{"compound": "HgZn2O3", "space_group": "Fdd2, orthorhombic", "method": "HSE06 hybrid DFT", "theoretical least direct gap [eV]": 0.91, "theoretical band gap with spin-orbit coupling [eV]": 0.86, "density [g/cm³]": 7.75, "energy above competing phases [meV/atom]": 86}
{"compound": "CuTi2O5", "space_group": "C2/m, monoclinic", "method": "r2SCAN+U", "density [g/cm³]": 4.34}
{"compound": "Ti4CoBe3", "space_group": "R-3m, rhombohedral", "system": "(10-14) face", "method": "r2SCAN meta-GGA", "surface energy [J/m2]": 2.51}
{"compound": "NiV2O6 (nickel metavanadate)", "space_group": "Pbam, orthorhombic", "method": "r2SCAN+U", "formation energy [eV/atom]": -2.09}